DFT results

| Formula | Space group | Theory | Density of states N(E) averaged over approximately E_F ± 0.2 eV [states/eV per atom] |
|---|---|---|---|
| Mo-Ta-W compound MoTaW4 | Cmmm | optB86b-vdW | 0.406 |